compound & symmetry & case & theory & result \\
\hline
(110)-oriented Ti$_4$MoIr$_5$ surface & P4/mmm, no. 123 & 4.0 Å slab & HSE06 & theoretical electronic band gap 0.00 eV \\
Y$_{10}$In$_3$Te$_3$ & P$\bar{6}$2m, no. 189 & neutral Te-site vacancy, 32-atom simulation cell & HSE06 & average DOS within approximately ±0.4 eV of the Fermi level 0.606 states/eV per atom \\